First-principles data

HSE06 predicts that Hf on Y's site next to interstitial H in cubic Y2O3 (Ia-3) (in its lowest form at each charge) (remark: not checked against measurements) has a formation energy relative to the unstrained crystal at -1.5% hydrostatic volume strain, defect charge 0 of -68 meV, a formation energy relative to the unstrained crystal at +1.5% hydrostatic volume strain, defect charge 0 of 66 meV, a formation energy relative to the unstrained crystal at -2% biaxial strain in the (001) plane, most stable orientation, defect charge 0 of -80 meV, a formation energy relative to the unstrained crystal at +2% biaxial strain in the (001) plane, most stable orientation, defect charge 0 of 97 meV, a formation energy at -1% strain under [110] uniaxial stress relative to the unstrained crystal, charge state 0, energetically most favourable orientation of -40 meV and a formation energy at +1% strain under [110] uniaxial stress relative to the unstrained crystal, charge state 0, energetically most favourable orientation of -2 meV. HSE06 gives the Cu-Sn pair (Cu_i–Sn_Si) in α-quartz silica (P3_221, #154) (lowest-energy configuration for each charge state) (remark: not checked against measurements) a formation energy relative to the unstrained crystal at -1.5% hydrostatic volume strain, charge +1, Fermi energy at the valence band edge of 72 meV, a formation energy relative to the unstrained crystal at +1.5% hydrostatic volume strain, charge +1, Fermi energy at the valence band edge of -62 meV, a ΔE_form (-2% biaxial strain, (001) plane, q = +1, E_F at VBM) of 214 meV, a ΔE_form (+2% biaxial strain, (001) plane, q = +1, E_F at VBM) of -164 meV, a strain-induced shift in formation energy for the lowest-energy defect orientation, uniaxial stress along [100], -1% strain, q = +1, E_F = E_VBM of 4 meV and a strain-induced shift in formation energy for the lowest-energy defect orientation, uniaxial stress along [100], +1% strain, q = +1, E_F = E_VBM of -72 meV. HSE06 gives Au on Si's site next to interstitial Na in diamond cubic Si (Fd-3m) (in its lowest form at each charge) a formation energy relative to the unstrained crystal at -1.5% hydrostatic volume strain, charge -1, Fermi energy at the valence band edge of 160 meV, a formation energy relative to the unstrained crystal at +1.5% hydrostatic volume strain, charge -1, Fermi energy at the valence band edge of -157 meV, a formation energy shift for q = -1 at E_F = E_V under -2% in-plane biaxial strain on (001), energetically preferred orientation of 111 meV, a strain-induced shift in formation energy for the lowest-energy defect orientation, uniaxial stress along [110], -1% strain, q = -1, E_F = E_VBM of -70 meV and a strain-induced shift in formation energy for the lowest-energy defect orientation, uniaxial stress along [110], +1% strain, q = -1, E_F = E_VBM of -135 meV.